At the DFT-r2SCAN level, an aluminum-on-scandium antisite defect in ScAl [Pm-3m] shows a defect relaxation volume (216-site supercell) of -5.5 Å3, a d_min(defect–Al) of 2.83 Å and a net atomic charge of the Al defect atom from Bader analysis of -0.22 e.

According to DFT-r2SCAN, Cl bound to the Si vacancy in ruthenium monosilicide [Pm-3m] (Cl with 8 Ru and 6 Si neighbors) (remark: rough, from a coarse k-mesh) has a V_rel of 7.2 Å3.

At the DFT-PBEsol level, molybdenum-site gallium in α-molybdenum disilicide (remark: not checked against measurements) shows a V_rel of 5.1 Å3, a strain derivative of the formation energy under tensile biaxial strain in the (001) plane of -204 meV/% and a strain coefficient of the formation energy for uniaxial stress along [100], tension positive of -76 meV/%.

According to RPBE, substitutional germanium in bcc molybdenum (remark: the same calculation in PBEsol missed its lab check) has a V_rel of -1.3 Å3, a strain derivative of the formation energy under tensile biaxial strain in the (110) plane of 23 meV/% and a strain coefficient of the formation energy for uniaxial stress along [100], tension positive of 10 meV/%.